Relaxed structures from a DFT study of a Ge vacancy near the interface of SiO2 on relaxed Si0.25Ge0.75(001)

They can include metastable forms and reference structures, such as a clean host or a free molecule. Learned potentials proposed many of the starting structures, and made any amorphous part.

A periodic cell (Ge69H4O72Si66, charge +1, net moment 1 μB), relaxed in r2SCAN:
211
Lattice="11.2212 0 0 0 11.2212 0 0.0683 0.5976 30.4881" pbc="T T T"
O 10.834 5.326 0.023
O 11.052 0.406 0.323
O 3.448 0.091 0.356
Ge 1.728 7.444 0.422
Ge 6.605 1.204 0.469
Si 0.682 1.801 0.47
O 5.218 9.367 0.55
Si 9.87 4.223 0.713
Si 4.902 4.873 0.711
Si 6.851 6.377 0.695
Si 10.071 10.396 0.767
O 10.805 2.913 1.089
Si 2.597 0.674 1.677
Si 5.922 8.397 1.682
Ge 2.989 5.867 1.82
Ge 8.298 0.187 1.944
Ge 5.704 2.98 1.93
Ge 0.138 8.683 1.878
Ge 8.563 5.575 2.194
Ge 4.357 7.323 3.248
Ge 1.595 10.148 3.17
Ge 4.152 1.665 3.261
Ge 1.593 4.452 3.291
Ge 9.932 7.255 3.322
Ge 7.056 9.825 3.309
Ge 7.077 4.251 3.529
Ge 9.547 1.434 3.601
Ge 5.578 0.119 4.614
Si 2.947 8.726 4.636
Ge 0.112 0.187 4.697
Si 2.902 3.069 4.742
Ge 0.104 5.803 4.699
Ge 5.638 5.813 4.738
Si 8.534 8.602 4.742
Si 8.496 3.042 4.949
Ge 1.544 7.276 6.036
Ge 7.042 1.488 6.109
Ge 1.489 1.663 6.105
Si 4.264 4.417 6.136
Ge 7.118 7.209 6.114
Si 4.254 10.014 6.114
Si 9.884 9.992 6.109
Si 9.947 4.435 6.176
Ge 2.879 0.195 7.51
Ge 5.668 3.007 7.51
Ge 2.883 5.825 7.505
Ge 8.513 5.801 7.546
Ge 0.086 8.626 7.501
Ge 5.667 8.631 7.497
Ge 8.501 11.359 7.529
Ge 0.075 3.019 7.553
Ge 4.266 7.232 8.948
Ge 4.259 1.611 8.963
Ge 9.875 1.599 8.956
Ge 1.493 4.411 8.964
Ge 7.109 4.369 8.963
Ge 9.88 7.238 8.969
Ge 1.492 10.006 8.967
Ge 7.08 9.984 8.967
Ge 5.646 5.78 10.349
Si 2.891 3.031 10.358
Si 8.508 2.989 10.36
Ge 0.037 5.775 10.374
Si 2.889 8.614 10.364
Si 8.468 8.618 10.36
Ge 0.052 11.398 10.386
Ge 5.669 11.407 10.379
Si 4.246 4.394 11.746
Ge 1.483 7.187 11.742
Ge 7.064 7.207 11.745
Si 4.265 9.988 11.736
Si 9.834 9.985 11.72
Ge 1.499 1.639 11.762
Ge 7.113 1.625 11.771
Si 9.856 4.355 11.752
Ge 5.68 3.075 13.143
Ge 8.45 5.743 13.123
Ge 11.199 8.563 13.076
Ge 2.925 11.408 13.134
Ge 0.05 3.031 13.196
Ge 2.85 5.736 13.189
Ge 5.611 8.591 13.17
Ge 8.508 11.384 13.168
Ge 1.405 9.978 14.409
Ge 9.847 7.106 14.548
Ge 4.356 1.63 14.562
Ge 9.863 1.62 14.622
Ge 4.162 7.203 14.627
Ge 7.103 9.94 14.567
Ge 1.464 4.364 14.721
Ge 7.024 4.478 14.667
Si 8.509 8.537 15.932
Si 2.673 8.609 15.909
Si 2.896 2.886 16.036
Si 8.443 3.034 15.98
Ge 0.093 11.359 15.951
Ge 5.769 11.387 15.981
Ge 11.244 5.829 16.139
Ge 5.584 5.922 16.134
Ge 3.787 10.384 17.017
Si 2.054 0.871 17.121
Si 10.305 9.526 17.113
Si 7.223 1.566 17.338
Si 0.838 7.851 17.26
Si 4.284 4.299 17.381
Si 7.062 7.389 17.445
Ge 9.905 4.214 17.503
H 10.93 3.163 17.958
O 8.422 0.908 18.279
O 7.755 6.28 18.401
O 3.337 5.104 18.499
O 6.465 8.526 18.482
H 3.999 10.026 18.483
Si 5.553 2.666 18.557
O 9.864 9.938 18.65
O 1.875 0.808 18.779
O 1.016 7.717 18.91
O 4.387 1.588 18.996
Si 8.875 5.499 19.265
Si 8.973 11.077 19.384
O 0.91 5.215 19.594
Si 2.94 1.585 19.727
Si 2.405 4.637 19.745
O 2.315 3.054 19.818
O 9.955 6.592 19.808
O 6.212 3.197 19.936
Si 0.342 6.687 19.967
Si 6.611 9.151 19.977
O 7.649 10.388 20.024
O 9.922 0.595 20.489
O 5.15 9.642 20.515
O 8.124 4.847 20.559
Si 6.675 4.279 21.026
O 7.136 8.032 21.045
O 5.545 5.434 21.094
O 3.154 1.008 21.205
O 2.958 5.135 21.165
O 0.728 7.087 21.478
O 3.94 7.499 21.475
Si 4.188 5.939 21.803
Si 4.397 9.009 21.819
Si 10.513 11.43 21.961
O 10.076 9.884 22.142
O 0.903 11.481 22.207
O 3.109 9.865 22.268
O 6.773 3.503 22.43
Si 2.512 11.376 22.409
Si 6.924 8.035 22.657
Si 0.496 6.777 23.044
O 5.555 8.873 22.974
O 9.797 1.15 23.061
O 6.827 6.515 23.195
O 10.972 5.358 23.285
O 4.145 5.647 23.401
O 8.153 8.691 23.433
Si 9.704 9.076 23.48
O 10.716 7.86 23.668
O 3.012 0.708 23.849
O 1.874 6.832 23.876
Si 6.483 3.071 23.956
O 5.075 2.311 24.16
Si 9.213 1.885 24.375
O 7.604 1.985 24.366
O 9.784 3.376 24.397
Si 10.102 4.924 24.581
Si 3.165 6.181 24.585
Si 7.159 5.934 24.676
O 6.539 4.442 24.84
O 8.765 5.811 24.79
O 9.866 9.993 24.761
Si 3.989 1.404 24.942
O 3.93 7.327 25.435
O 2.756 4.974 25.579
O 9.637 1.124 25.746
O 6.546 7.005 25.745
O 3.085 2.387 25.859
O 11.004 5.12 25.907
Si 10.216 10.867 26.025
O 4.694 11.559 25.963
O 0.602 10.937 26.219
Si 5.175 7.569 26.443
Si 3.192 3.808 26.609
O 5.168 9.133 26.892
O 4.691 4.092 27.138
Si 4.463 10.564 27.233
O 9.582 10.134 27.331
O 2.864 10.409 27.442
Si 10.791 5.116 27.492
Si 1.403 11.042 27.618
O 4.999 6.665 27.781
O 9.295 5.637 27.856
O 2.302 3.764 27.962
O 1.366 1.357 28.093
O 10.986 3.615 28.113
O 0.642 6.17 28.129
Si 5.298 5.129 28.207
O 6.872 4.762 28.267
Si 1.129 2.863 28.629
Si 10.267 9.665 28.714
O 0.599 10.155 28.717
O 5.001 11.157 28.673
Si 8.151 5.432 28.972
O 10.317 8.081 29.019
Si 0.265 7.024 29.461
H 7.388 2.316 29.714
O 4.633 4.946 29.673
O 7.619 6.821 29.67
O 9.445 10.39 29.905
O 8.774 4.432 30.111
Si 4.986 11.39 30.296
H 2.784 9.063 30.354

A periodic cell (Ge69H4O72Si66), relaxed in r2SCAN:
211
Lattice="11.2212 0 0 0 11.2212 0 0.0683 0.5976 30.4881" pbc="T T T"
O 10.732 5.309 0.173
O 3.505 0.074 0.386
O 11.118 0.314 0.428
Ge 6.727 1.105 0.516
Ge 1.687 7.404 0.515
O 5.183 9.354 0.536
Si 4.805 4.822 0.726
Si 6.666 6.426 0.687
Si 9.988 10.437 0.916
Si 9.607 4.432 0.964
Si 0.78 1.535 1.054
Si 5.869 8.418 1.695
Si 2.757 0.481 1.818
Ge 5.727 2.934 1.869
Ge 2.918 5.795 1.895
Ge 0.091 8.662 1.94
Ge 8.423 0.461 2.257
Ge 8.327 5.86 2.271
Ge 10.672 2.874 2.578
Ge 7.117 9.865 3.22
Ge 1.658 10.012 3.223
Ge 4.237 1.641 3.312
Ge 1.419 4.349 3.272
Ge 4.353 7.239 3.26
Ge 9.924 7.283 3.428
Ge 7.114 4.191 3.487
Si 8.849 2.865 4.494
Ge 5.671 0.092 4.618
Si 2.892 3.054 4.713
Si 3.006 8.632 4.73
Ge 5.666 5.742 4.766
Ge 0.122 5.798 4.756
Si 8.503 8.641 4.763
Ge 0.249 11.305 4.78
Ge 7.259 1.531 5.904
Ge 1.533 1.646 6.111
Si 9.932 4.34 6.064
Si 4.268 4.372 6.128
Ge 1.557 7.243 6.082
Ge 7.135 7.181 6.106
Si 4.317 10.006 6.114
Si 9.897 10.01 6.097
Ge 5.778 2.958 7.393
Ge 2.931 0.15 7.526
Ge 8.537 0.17 7.501
Ge 0.086 3.009 7.524
Ge 8.535 5.728 7.487
Ge 2.908 5.782 7.528
Ge 0.119 8.619 7.505
Ge 5.702 8.6 7.507
Ge 4.341 1.612 8.909
Ge 9.906 1.594 8.948
Ge 7.122 4.341 8.927
Ge 4.284 7.216 8.946
Ge 9.89 7.194 8.922
Ge 7.122 9.986 8.933
Ge 1.507 4.378 8.959
Ge 1.51 9.995 8.974
Si 2.938 3.004 10.326
Si 8.527 2.981 10.344
Ge 5.673 5.758 10.333
Si 8.496 8.596 10.326
Ge 0.056 5.757 10.357
Si 2.909 8.592 10.369
Ge 0.076 11.393 10.387
Ge 5.702 11.384 10.359
Ge 1.538 1.625 11.747
Si 9.871 4.346 11.739
Si 4.267 4.379 11.729
Ge 1.494 7.167 11.735
Ge 7.085 7.198 11.723
Si 4.291 9.977 11.724
Si 9.857 9.962 11.702
Ge 7.138 1.61 11.755
Ge 5.701 3.059 13.129
Ge 8.472 5.74 13.113
Ge 11.215 8.547 13.073
Ge 2.95 11.389 13.128
Ge 0.074 3.018 13.175
Ge 2.868 5.717 13.178
Ge 5.634 8.578 13.162
Ge 8.528 11.361 13.152
Ge 1.426 9.96 14.404
Ge 4.379 1.616 14.553
Ge 9.886 1.603 14.601
Ge 7.042 4.471 14.648
Ge 9.86 7.101 14.553
Ge 4.175 7.192 14.613
Ge 7.125 9.928 14.567
Ge 1.474 4.352 14.709
Si 8.523 8.529 15.948
Si 2.687 8.591 15.912
Ge 0.111 11.345 15.941
Si 2.906 2.868 16.017
Si 8.459 3.021 15.957
Ge 5.793 11.379 15.983
Ge 0.04 5.821 16.139
Ge 5.601 5.915 16.118
Ge 3.807 10.369 17.01
Si 2.072 0.854 17.111
Si 10.324 9.525 17.125
Si 7.243 1.571 17.339
Si 4.29 4.288 17.345
Si 0.851 7.84 17.276
Ge 9.915 4.195 17.485
Si 7.066 7.379 17.454
H 10.935 3.144 17.95
O 8.45 0.937 18.292
O 7.745 6.247 18.398
Si 5.552 2.667 18.54
O 3.342 5.107 18.455
O 6.484 8.502 18.518
H 4.013 10.014 18.479
O 9.891 9.962 18.66
O 1.893 0.793 18.772
O 1.021 7.7 18.931
O 4.409 1.567 18.989
Si 8.874 5.467 19.249
Si 8.992 11.095 19.39
O 0.916 5.187 19.563
Si 2.958 1.577 19.712
Si 2.421 4.633 19.704
O 2.343 3.05 19.78
O 9.954 6.564 19.783
O 6.16 3.245 19.925
Si 0.338 6.648 19.962
Si 6.631 9.166 19.995
O 7.659 10.409 20.009
O 9.914 0.6 20.526
O 5.172 9.673 20.523
O 8.128 4.824 20.552
Si 6.658 4.308 21.016
O 2.988 5.136 21.116
O 5.573 5.507 21.089
O 7.17 8.091 21.1
O 3.151 1.024 21.202
O 3.913 7.534 21.4
O 0.699 6.987 21.492
Si 4.184 5.985 21.758
Si 4.382 9.026 21.797
Si 10.501 11.443 22.001
O 3.088 9.877 22.237
O 10.073 9.901 22.21
O 0.893 11.506 22.21
O 6.718 3.529 22.417
Si 2.501 11.389 22.402
Si 6.922 8.095 22.709
O 5.506 8.867 22.981
O 9.788 1.16 23.108
Si 0.435 6.715 23.061
O 6.879 6.567 23.224
O 10.977 5.278 23.384
O 4.122 5.733 23.357
O 8.095 8.831 23.517
Si 9.683 9.078 23.536
O 10.561 7.753 23.591
O 3 0.7 23.845
Si 6.434 3.098 23.946
O 1.816 6.871 23.882
O 5.04 2.318 24.158
O 7.571 2.026 24.34
Si 9.169 1.862 24.428
O 9.805 3.321 24.562
Si 3.13 6.216 24.555
Si 10.091 4.886 24.688
Si 7.138 5.946 24.704
O 6.47 4.47 24.823
O 8.734 5.756 24.849
Si 3.963 1.401 24.948
O 10.033 9.883 24.855
O 3.889 7.336 25.439
O 2.737 4.961 25.485
O 9.468 1.008 25.768
O 3.046 2.383 25.849
O 6.506 7.017 25.761
O 10.957 5.151 26.021
O 4.665 11.558 25.965
Si 10.191 10.833 26.116
O 0.549 11.091 26.352
Si 5.127 7.574 26.459
Si 3.146 3.826 26.559
O 5.103 9.139 26.9
O 4.633 4.111 27.121
Si 4.429 10.584 27.259
O 9.57 10.092 27.419
O 2.827 10.476 27.49
Si 10.71 5.098 27.608
Si 1.374 11.112 27.745
O 4.949 6.664 27.786
O 2.21 3.833 27.864
O 9.204 5.592 27.958
O 10.919 3.58 28.174
Si 5.217 5.125 28.231
O 1.377 1.403 28.29
O 6.784 4.739 28.343
O 0.543 6.143 28.274
Si 1.121 2.948 28.658
O 5.017 11.17 28.669
Si 10.243 9.681 28.838
O 0.58 10.164 28.794
Si 8.048 5.426 29.07
O 10.271 8.098 29.16
Si 0.182 6.998 29.612
H 7.428 2.26 29.73
O 4.501 4.957 29.67
O 7.501 6.842 29.693
O 9.421 10.44 30.005
O 1.236 3.108 30.27
O 8.64 4.49 30.276
Si 5.041 11.4 30.301
H 2.736 9.012 30.417

A periodic cell (Ge69H4O72Si66), relaxed in r2SCAN:
211
Lattice="11.2212 0 0 0 11.2212 0 0.0683 0.5976 30.4881" pbc="T T T"
O 3.407 0.142 0.432
O 11.067 0.524 0.478
Ge 6.603 1.197 0.507
Si 9.863 4.425 0.61
Ge 1.592 7.21 0.609
O 5.124 9.393 0.622
Si 4.824 4.884 0.748
Si 6.76 6.422 0.699
Si 0.64 1.925 0.845
Si 10.113 10.46 0.834
O 10.608 3.02 1.083
Si 5.853 8.409 1.728
Si 2.596 0.684 1.805
Ge 5.709 2.997 1.935
Ge 8.295 0.182 1.995
Ge 2.937 5.737 2.011
Ge 0.145 8.707 1.954
Ge 8.555 5.702 2.159
Ge 1.407 4.135 3.183
Ge 1.629 10.135 3.246
Ge 4.181 1.703 3.33
Ge 4.329 7.292 3.288
Ge 7.049 9.817 3.339
Ge 9.947 7.281 3.396
Ge 7.121 4.289 3.493
Ge 9.575 1.456 3.635
Ge 5.597 0.13 4.647
Ge 0.147 0.208 4.74
Ge 0.171 5.74 4.656
Si 2.965 8.709 4.701
Si 2.902 3.118 4.774
Ge 5.669 5.814 4.755
Si 8.541 8.622 4.791
Si 8.52 3.082 4.954
Ge 1.529 7.248 6.041
Ge 7.069 1.517 6.116
Ge 1.539 1.677 6.14
Ge 7.132 7.212 6.143
Si 4.275 10.021 6.147
Si 9.899 10.021 6.138
Si 4.285 4.421 6.159
Si 9.976 4.468 6.181
Ge 2.9 0.196 7.545
Ge 8.522 0.17 7.55
Ge 5.694 3.021 7.527
Ge 2.904 5.838 7.518
Ge 0.107 8.631 7.508
Ge 5.688 8.637 7.522
Ge 0.095 3.032 7.558
Ge 8.537 5.808 7.565
Ge 4.288 1.62 8.978
Ge 9.905 1.618 8.973
Ge 1.518 4.416 8.971
Ge 7.136 4.374 8.981
Ge 4.282 7.239 8.966
Ge 9.901 7.25 8.98
Ge 1.511 10.002 8.985
Ge 7.107 9.997 8.977
Si 2.915 3.037 10.368
Si 8.538 3.001 10.38
Ge 0.063 5.783 10.379
Ge 5.67 5.787 10.36
Si 2.913 8.619 10.384
Si 8.494 8.63 10.371
Ge 0.078 11.406 10.396
Ge 5.695 11.414 10.391
Si 4.294 9.995 11.748
Si 9.862 9.993 11.728
Ge 1.527 1.643 11.773
Ge 7.141 1.629 11.779
Si 4.271 4.399 11.753
Si 9.887 4.367 11.764
Ge 1.507 7.188 11.751
Ge 7.088 7.216 11.753
Ge 5.706 3.078 13.146
Ge 8.48 5.756 13.133
Ge 11.226 8.568 13.079
Ge 2.955 11.41 13.143
Ge 0.079 3.038 13.203
Ge 2.874 5.737 13.194
Ge 5.64 8.599 13.182
Ge 8.534 11.387 13.174
Ge 1.435 9.976 14.412
Ge 4.39 1.629 14.568
Ge 9.891 1.622 14.62
Ge 9.88 7.119 14.556
Ge 4.185 7.206 14.626
Ge 7.138 9.944 14.58
Ge 1.494 4.366 14.726
Ge 7.051 4.48 14.663
Si 8.548 8.547 15.949
Si 2.7 8.606 15.916
Ge 0.121 11.361 15.947
Si 2.923 2.879 16.033
Si 8.466 3.031 15.975
Ge 5.807 11.39 15.996
Ge 0.056 5.838 16.141
Ge 5.61 5.925 16.124
Ge 3.819 10.381 17.013
Si 2.083 0.862 17.114
Si 10.346 9.542 17.133
Si 0.868 7.855 17.276
Si 7.259 1.574 17.356
Si 4.311 4.297 17.361
Si 7.085 7.391 17.431
Ge 9.929 4.215 17.483
H 10.945 3.165 17.956
O 8.457 0.941 18.322
O 7.753 6.274 18.398
O 3.347 5.103 18.466
O 6.498 8.54 18.465
H 4.016 10.026 18.482
Si 5.571 2.669 18.552
O 9.935 9.987 18.672
O 1.902 0.778 18.775
O 1.043 7.71 18.93
O 4.41 1.583 18.985
Si 8.889 5.489 19.235
Si 9.022 11.102 19.411
O 0.918 5.193 19.559
Si 2.961 1.575 19.71
Si 2.414 4.62 19.701
O 2.319 3.038 19.773
O 9.965 6.589 19.773
O 6.201 3.201 19.947
Si 0.349 6.66 19.952
Si 6.649 9.164 19.956
O 7.708 10.378 20.03
O 8.154 4.829 20.533
O 5.202 9.706 20.482
O 9.931 0.614 20.556
Si 6.7 4.289 21.012
O 7.131 8.028 21.026
O 2.995 5.102 21.117
O 5.592 5.467 21.068
O 3.172 1.025 21.2
O 3.927 7.521 21.197
O 0.711 6.99 21.484
Si 4.196 6 21.673
Si 4.372 8.995 21.692
Si 10.535 11.441 22.022
O 3.07 9.828 22.137
O 10.118 9.893 22.203
O 0.927 11.504 22.225
O 6.818 3.521 22.419
Si 2.536 11.348 22.376
Si 6.891 8.037 22.635
O 5.455 8.771 22.905
Si 0.425 6.715 23.046
O 9.839 1.137 23.157
O 6.92 6.527 23.195
O 4.151 5.888 23.282
O 11.011 5.256 23.373
O 8.045 8.841 23.394
O 10.49 7.704 23.548
Si 9.634 9.045 23.478
O 3.101 0.583 23.822
Si 6.505 3.076 23.937
O 1.797 6.936 23.871
O 5.166 2.191 24.078
O 7.694 2.107 24.419
Si 9.278 1.844 24.503
Si 3.153 6.309 24.488
O 10.005 3.263 24.67
Si 10.145 4.859 24.69
Si 7.131 5.904 24.68
O 6.394 4.457 24.8
O 8.717 5.619 24.813
O 9.884 9.807 24.84
Si 4.055 1.341 24.893
O 2.827 4.992 25.348
O 3.895 7.413 25.407
O 3.13 2.396 25.685
O 6.508 6.994 25.732
O 9.535 0.936 25.821
O 10.992 5.263 26.007
O 4.721 11.565 26.001
Si 10.177 10.701 26.107
O 0.56 10.843 26.26
Si 3.157 3.83 26.407
Si 5.139 7.588 26.434
O 5.161 9.144 26.92
O 4.561 4.094 27.156
Si 4.455 10.576 27.279
O 9.598 9.931 27.417
O 2.852 10.441 27.444
O 2.049 3.803 27.553
Si 10.66 5.09 27.571
O 4.901 6.665 27.742
Si 1.365 10.998 27.654
O 9.15 5.644 27.826
O 1.253 1.329 28.076
O 10.807 3.528 28.057
Si 5.168 5.139 28.221
O 6.742 4.766 28.278
Si 1.054 2.89 28.411
O 0.466 6.011 28.428
O 4.957 11.164 28.73
Si 10.293 9.562 28.839
O 0.625 10.058 28.755
Si 8.009 5.484 28.961
O 10.245 8.01 29.293
O 7.461 6.878 29.633
H 7.388 2.286 29.742
O 4.515 5.001 29.693
Si 11.201 6.747 29.818
O 9.527 10.461 29.946
O 1.399 3.1 29.973
O 8.676 4.551 30.115
H 2.57 8.682 30.224
Si 4.932 11.419 30.362

A periodic cell (Ge69H4O72Si66, charge -1, net moment 1 μB), relaxed in r2SCAN:
211
Lattice="11.2212 0 0 0 11.2212 0 0.0683 0.5976 30.4881" pbc="T T T"
O 3.521 11.155 0.441
Ge 6.684 1.138 0.54
Ge 1.728 7.405 0.469
O 5.31 9.279 0.506
O 11 0.793 0.625
Si 9.744 4.212 0.665
Si 4.868 4.83 0.71
Si 6.79 6.344 0.713
Si 10.117 10.633 0.852
Si 0.033 2.404 1.166
Si 5.907 8.33 1.719
Ge 2.926 5.742 1.841
Si 2.792 0.401 1.866
Ge 5.72 2.939 1.92
Ge 0.145 8.742 1.852
Ge 8.325 0.19 2.122
Ge 8.505 5.57 2.188
Ge 1.394 4.064 2.942
Ge 4.324 7.207 3.24
Ge 4.268 1.576 3.325
Ge 9.924 1.687 3.287
Ge 9.948 7.218 3.277
Ge 7.076 9.749 3.319
Ge 1.611 10.018 3.292
Ge 7.108 4.175 3.543
Ge 0.117 5.616 4.533
Si 2.83 2.974 4.633
Ge 0.051 0.136 4.666
Ge 5.632 5.712 4.732
Si 8.548 8.518 4.746
Si 2.961 8.58 4.691
Ge 5.652 11.249 4.677
Si 8.579 2.897 4.862
Ge 1.511 7.099 5.977
Ge 7.114 1.454 6.095
Ge 1.482 1.559 6.059
Si 4.208 4.308 6.07
Si 9.928 4.362 6.104
Ge 7.115 7.125 6.096
Si 4.263 9.931 6.121
Si 9.911 9.925 6.081
Ge 5.65 2.912 7.447
Ge 0.081 8.508 7.443
Ge 0.078 2.957 7.493
Ge 2.874 5.721 7.481
Ge 8.517 5.718 7.513
Ge 5.68 8.554 7.493
Ge 2.876 11.345 7.492
Ge 8.527 11.287 7.514
Ge 4.256 1.546 8.938
Ge 9.89 1.541 8.926
Ge 1.484 4.325 8.943
Ge 7.087 4.29 8.912
Ge 4.256 7.152 8.916
Ge 9.875 7.163 8.941
Ge 1.484 9.91 8.919
Ge 7.097 9.923 8.947
Si 8.502 2.929 10.324
Si 2.889 2.961 10.341
Ge 0.035 5.707 10.348
Ge 5.647 5.712 10.32
Si 2.888 8.544 10.338
Si 8.476 8.555 10.342
Ge 0.059 11.325 10.349
Ge 5.674 11.345 10.353
Ge 1.499 1.571 11.738
Ge 7.115 1.569 11.748
Si 4.243 4.337 11.724
Si 9.85 4.299 11.723
Ge 1.475 7.128 11.721
Ge 7.059 7.153 11.719
Si 4.266 9.93 11.708
Si 9.837 9.931 11.701
Ge 5.684 3.027 13.124
Ge 8.456 5.702 13.099
Ge 11.202 8.517 13.066
Ge 2.932 11.351 13.112
Ge 0.044 2.972 13.164
Ge 2.852 5.688 13.169
Ge 5.614 8.546 13.152
Ge 8.51 11.334 13.154
Ge 1.41 9.938 14.399
Ge 4.358 1.582 14.542
Ge 9.838 7.073 14.542
Ge 9.864 1.578 14.606
Ge 7.025 4.45 14.64
Ge 4.158 7.168 14.607
Ge 7.1 9.902 14.563
Ge 1.453 4.318 14.688
Si 8.507 8.509 15.944
Si 2.678 8.575 15.904
Ge 0.104 11.33 15.944
Si 2.89 2.845 16.003
Si 8.443 3.008 15.951
Ge 5.775 11.36 15.987
Ge 11.25 5.799 16.121
Ge 5.594 5.909 16.115
Ge 3.788 10.351 17.022
Si 2.062 0.848 17.126
Si 10.312 9.506 17.111
Si 7.233 1.564 17.332
Si 4.277 4.276 17.319
Si 0.841 7.823 17.252
Ge 9.905 4.183 17.475
Si 7.058 7.378 17.471
H 10.922 3.135 17.955
O 8.463 0.94 18.267
O 3.33 5.108 18.424
O 7.733 6.234 18.405
Si 5.546 2.673 18.53
H 3.993 9.989 18.491
O 6.504 8.5 18.56
O 9.88 9.945 18.65
O 1.892 0.824 18.793
O 1.022 7.696 18.909
O 4.418 1.569 19.01
Si 8.877 5.46 19.24
Si 9.008 11.105 19.367
O 0.918 5.192 19.578
Si 2.966 1.599 19.73
Si 2.434 4.661 19.698
O 2.375 3.08 19.818
O 9.953 6.566 19.768
O 6.137 3.303 19.903
Si 0.335 6.659 19.948
Si 6.653 9.198 20.02
O 7.667 10.453 20.008
O 9.954 0.617 20.482
O 5.192 9.706 20.548
O 8.14 4.827 20.556
Si 6.651 4.348 21
O 3.014 5.219 21.084
O 5.6 5.576 21.084
O 3.155 1.055 21.226
O 7.218 8.168 21.154
O 0.692 7.036 21.471
O 3.954 7.592 21.488
Si 4.211 6.028 21.772
Si 4.419 9.092 21.849
Si 10.51 11.479 21.973
O 10.077 9.937 22.181
O 0.898 11.544 22.236
O 3.115 9.93 22.285
O 6.67 3.574 22.403
Si 2.509 11.436 22.437
Si 6.967 8.188 22.762
O 9.756 1.21 23.042
Si 0.443 6.756 23.04
O 5.56 8.98 23.024
O 10.949 5.334 23.34
O 6.881 6.656 23.26
O 4.131 5.708 23.36
Si 9.745 9.151 23.547
O 10.61 7.818 23.604
O 8.152 8.9 23.588
O 1.832 6.867 23.849
O 3.003 0.759 23.879
Si 6.409 3.16 23.939
O 4.992 2.432 24.185
O 7.519 2.043 24.288
Si 9.122 1.918 24.354
O 9.713 3.397 24.455
Si 3.135 6.217 24.547
Si 10.075 4.937 24.651
Si 7.151 6.015 24.73
O 6.512 4.526 24.817
O 10.203 10.01 24.804
O 8.752 5.851 24.862
Si 3.961 1.471 24.985
O 3.891 7.365 25.397
O 2.725 4.983 25.497
O 9.45 1.091 25.699
O 6.498 7.069 25.791
O 3.021 2.407 25.916
O 10.987 5.117 25.964
O 4.741 11.647 25.97
Si 10.265 10.975 26.072
O 0.585 11.363 26.364
Si 5.097 7.623 26.453
Si 3.136 3.869 26.599
O 5.064 9.192 26.873
O 4.648 4.149 27.083
O 9.651 10.197 27.349
Si 4.465 10.665 27.257
O 2.862 10.673 27.448
Si 10.753 5.204 27.556
O 9.246 5.734 27.844
O 4.873 6.712 27.772
Si 1.423 11.314 27.755
O 2.255 3.933 27.94
O 6.83 4.885 28.125
O 0.567 6.319 28.132
O 10.967 3.733 28.233
Si 5.245 5.177 28.175
O 1.4 1.55 28.426
O 0.674 10.269 28.737
O 5.064 11.174 28.691
Si 1.152 3.105 28.799
Si 10.331 9.829 28.778
Si 8.072 5.517 28.933
O 10.302 8.258 29.119
Si 0.193 7.112 29.516
O 4.645 4.923 29.645
O 7.526 6.882 29.655
H 7.448 2.232 29.763
O 9.584 10.712 29.896
O 8.613 4.472 30.051
H 2.795 8.98 30.339
Si 5.075 11.338 30.336
O 1.23 3.337 30.395
O 10.705 6.002 30.455
